First-principles data

formula	method	remark	log₁₀[k_∞(100 °C)/(cm³ molec⁻¹ s⁻¹)]	log₁₀[k_∞(200 °C)/(cm³ molec⁻¹ s⁻¹)]	log₁₀[k_∞(300 °C)/(cm³ molec⁻¹ s⁻¹)]	log₁₀[k_∞(400 °C)/(cm³ molec⁻¹ s⁻¹)]
gas-phase proton-transfer reaction InCl₃ + PH₃ → In(PH₂)Cl₂ + HCl	transition-state theory with Eckart tunneling on PBE0-D3(BJ)//ωB97X-D3(BJ)	the same calculation in ωB97M-V missed its lab check on rates	-18.5	-17.4	-16.6	-16.0
formation of PtH(CH₂CHCH₂)₂(CH₃) from Pt(CH₂CHCH₂)₂ and CH₄ by gas-phase oxidative addition	transition-state theory with Eckart tunneling on PW6B95-D3(BJ)//ωB97X-D3(BJ)	the same calculation in ωB97M-V missed its lab check on rates; may be far slower at low pressure	-39.6	-33.9	-30.1	-27.4
reaction of MoF₅ with SiHCl₃ to form Mo(SiCl₃)F₄ and HF in the gas phase	transition-state theory with Eckart tunneling on ωB97M-V//ωB97X-D3(BJ) (ωB97X-V for some structures)	not checked against measurements	-36.9	-32.4	-29.4	-27.2
homogeneous gas reaction SiCl(CH₃)₃ + SiF₂ → CH₃Si(CH₃)₂SiClF₂ (bond insertion)	transition-state theory with Eckart tunneling on PBE0-D3(BJ)//ωB97X-D3(BJ)	the same calculation in ωB97M-V missed its lab check on rates; may be far slower at low pressure	-22.0	-20.5	-19.5	-18.7